Calculated properties

cubic TaRuCoZn intermetallic in F4̄3m was studied in PBEsol, where its cell volume per atom equals 13.4 Å³/atom.

Within PBEsol, Pd8Sn in I4/mmm is found to have a density of states within about 0.2 eV of the Fermi energy of 1.052 states/eV per atom, a polycrystalline shear modulus in the Voigt-Reuss-Hill approximation of 52.46 GPa, a polycrystalline Young's modulus (Hill) of 144.4 GPa, a stiffness matrix element C11 of 292.8 GPa, a stiffness matrix element C12 of 118.9 GPa and a stiffness matrix element C13 of 173.7 GPa.

Within PET-OMat-S (machine-learned potential), tetragonal Sc₄Pd₅Ag intermetallic in P4/mmm is found to have a bulk modulus B of 111 GPa.

Within MS0, tetragonal titanium germanide (Ti₃Ge₂) in P4/mbm is found to have a computed energy gap of 0.00 eV.

Within PET-OMAD-S (machine-learned potential), the neutral Zr vacancy (V_Zr) in rhombohedral ordered ZrW₀.₅Mo₁.₅ in R3̄m (24-atom host supercell, chemical potentials taken from the elemental phases) is found to have a defect formation enthalpy ΔHf of 5.04 eV.

The (100) surface of MgMnSi in P4/nmm (9.5 Å film) was studied in HSEsol (remark: doubtful), where its vacuum work function equals 4.08 eV.

The (001) surface plane of tetragonal RhNi₄Cu₄ intermetallic in I4/mmm (7.0 Å thick) was studied in r²SCAN (remark: doubtful), where its spin polarisation near the Fermi level equals -67.77 %.

A neutral Ga-on-Pt antisite defect (Ga_Pt) (site 2 of 4) in tetragonal Hf₂Pt₉Ga intermetallic in P4/mmm (24-atom host supercell, chemical potentials taken from the elemental phases) was studied in r²SCAN, where its defect formation enthalpy ΔHf equals 1.06 eV.

monoclinic La₄AgAu₃ intermetallic in Pm was studied in r²SCAN, where its density of states within about 0.4 eV of the Fermi energy equals 0.833 states/eV per atom and its excess enthalpy over a mechanical mixture of Pnma LaAu and Pnma LaAg equals -2.928 meV atom⁻¹.

orthorhombic ordered Zr₀.₅Ti₀.₅AsTe₀.₅Se₀.₅ in Imm2 was studied in PET-OMAD-S (machine-learned potential), where its cell volume per atom equals 20.0 Å³/atom.

An Au atom occupying a Ni lattice site (Au_Ni) in orthorhombic rubidium cobalt nickel sulfide (Rb₂Co₂NiS₄) in Fmmm (sublattice concentration 1/4) was studied in r2SCANh (remark: doubtful: the cells may be in different spin or electronic states, so their differences needn't come from the stated change), where its computed largest spacing between adjacent energy levels near the Fermi level equals 1.068 eV, its computed highest occupied to lowest unoccupied eigenvalue gap equals 1.068 eV and its maximum site-projected spin moment equals 1.133 μ_B.

The (112̄0) surface plane of trigonal beryllium zinc telluride (BeZn₂Te₃) in P3m1 (6.3 Å thick) was studied in TASK, where its VBM depth below vacuum equals 5.56 eV.

A neutral Sn-on-Rh antisite defect (Sn_Rh) (10-fold site) in tetragonal Rh₅Sn₇ intermetallic in I4mm (36-atom host supercell, Sn-rich regime) was studied in LDA (remark: doubtful: it includes the strain energy of another functional's geometry), where its defect formation enthalpy ΔHf equals 0.22 eV.

Within vdW-DF, orthorhombic ordered Ba₁.₅Sr₀.₅VO₄ in Amm2 (remark: doubtful: it includes the strain energy of another functional's geometry) is found to have an excess enthalpy over a mechanical mixture of I4/mmm Sr₂VO₄ and I4/mmm Ba₂VO₄ of 10.02 meV atom⁻¹.

Within r²SCAN, a neutral Cr vacancy in CrNi6Sb in P4/mmm (32-atom cell, from the pure elements) (remark: doubtful: the cells may be in different spin or electronic states, so their differences needn't come from the stated change) is found to have a defect formation enthalpy ΔHf of 1.67 eV.

Within r²SCAN, the (110) surface of IrPt8 in I4/mmm (5.9 Å film) is found to have a density of states within about 0.2 eV of the Fermi energy of 1.495 states/eV per atom.

The (110) surface plane of orthorhombic chromium manganese carbide (CrMn₂C) in Cmcm (7.6 Å thick) was studied in PBEsol+DMFT, where its computed energy gap equals 0.00 eV.

Within HSE06, the (100) surface of BaAu2GaGe in P4/nmm (9.2 Å film) is found to have a density of states within about 0.2 eV of the Fermi energy of 0.420 states/eV per atom.

the trigonal SrHfB₂C₂ (112̄0) surface in P3̄m1 (7.4 Å thick) was studied in PBEsol, where its density of states within about 0.2 eV of the Fermi energy equals 0.405 states/eV per atom.

Within r²SCAN, TaV2N3 in R32 is found to have a density of states within about 0.4 eV of the Fermi energy of 0.137 states/eV per atom, a polycrystalline shear modulus in the Voigt-Reuss-Hill approximation of 254.0 GPa, a polycrystalline Young's modulus (Hill) of 613.8 GPa, an excess enthalpy over a mechanical mixture of P6̄m2 TaN and P6̄m2 VN of 19.53 meV atom⁻¹, a Poisson's ratio (Voigt–Reuss–Hill average) of 0.208 and a longitudinal acoustic velocity (polycrystalline average) of 8.459 km/s.

Within SOGGA, rhombohedral Ti₂Co₃Ni intermetallic in R3̄m is found to have a density of states within about 0.4 eV of the Fermi energy of 1.412 states/eV per atom.

Within r²SCAN, a freestanding sheet of MoSTe is found to have an EA of 4.10 eV.

rhombohedral IrCo₂Pt intermetallic in R3̄m was studied in PET-OMat-S (machine-learned potential), where its bulk modulus B equals 185 GPa.

The (010) surface plane of monoclinic titanium vanadium oxide (TiVO₄) in P2₁/m (7.3 Å thick) was studied in PBEsol, where its maximum site-projected spin moment equals 0.932 μ_B.